CsBaSb (cesium barium antimonide) [#62] was studied in r2SCAN+rVV10, where its static dielectric constant equals 11.5.